willemite-II silicon nitride [I-43d] | GGA-PBEsol | total energy with respect to the P63/m structure 83.98 meV per atom